{"compound": "rhombohedral InAlS3", "space_group": "No. 167", "method": "MACE-MPA-0 (machine-learned potential)", "bulk elastic modulus [GPa]": 76}